Simulation summary

PBEsol run on WCr2Si6 (#21), V_W×, supercell of 36 atoms finished: calculated HOMO-LUMO gap = 0.000 eV
revPBE run on ordered AlP0.8As0.2 (#82), (100) slab, thickness t = 17.6 Å finished: ionisation energy = 5.06 eV
PBEsol run on RuCoAl2 (#123), (110) slab, thickness t = 10.3 Å finished: near-Fermi-level density of states (DOS, window half-width ≈ 0.2 eV) = 0.819 states/eV per atom
PBE run on GaAlNAs (#156), (11-20) slab, thickness t = 7.2 Å finished: ionisation energy = 5.03 eV
PBEsol run on orthorhombic perovskite LaScO3, (001) slab, thickness t = 5.6 Å finished: nearest-neighbor distance averaged over all atoms = 2.085 angstrom, distance between the top and bottom atomic planes of the slab = 4.566 angstrom, shortest interatomic distance = 1.971 angstrom
LDA run on Sc2InN3 (#12), (100) slab, thickness t = 4.7 Å finished: surface energy σ = 2.64 J/m^2
LDA run on alpha-SnO (#129), 2D sheet, 2 monolayers finished: energy of cleavage = 0.49 J/m^2
PBE run on Ti2CN (#123), (110) slab, thickness t = 6.4 Å finished: surface energy σ = 1.46 J/m^2
PBE run on ZrRuO4 (#65) finished: a = 6.673 angstrom, unit-cell parameter b = 6.721 angstrom, c = 3.212 angstrom
r2SCAN run on ordered CaSe0.5Te0.5 (#160), (11-20) slab, thickness t = 9.5 Å finished: nearest-neighbor distance averaged over all atoms = 2.840 angstrom, distance between the top and bottom atomic planes of the slab = 7.871 angstrom, shortest interatomic distance = 2.738 angstrom
HSE06@PBE run on ordered MoSe0.25S1.75 (#8) finished: calculated max. energy gap near EF = 1.243 eV, calculated HOMO-LUMO gap = 1.243 eV
PBEsol run on alpha-PbO2-type GeO2 (#60), O_i×, in the germanium-rich limit, using a cell of 24 atoms finished: defect formation enthalpy ΔHf = 6.57 eV